First-principles data

crystal & space group & functional & calculated band gap [eV] \\
\hline
C2H6Cd & P21/c & rVV10 & 3.4 \\
potassium tantalum aluminum oxide (K2TaAlO6) & Fm-3m & HISS & 0.0 \\